Computed values

In experiments on SrTiO3 (Pm-3m), the density is 5.122 g/cm³ (293 K). Within GGA-PBEsol, strontium titanate (SrTiO3) (R3m, no. 160) is found to have a ρ_calc of 5.145 g/cm3, an average distance from each atom to its closest neighbor of 2.073 Å, a lattice parameter a of 5.511 Å, a unit cell dimension c of 6.754 Å and an average nearest-neighbor distance at the 12-coordinate Sr site of 2.757 Å.